scandium silver zirconium sulfide ScAgZrS4 in Imma, No. 74, neutral Ag monovacancy, 28-atom host supercell by DFT-r2SCAN → mean outward shift of the defect site's first shell of neighbours -0.038 Å, largest shift of a host atom 0.091 Å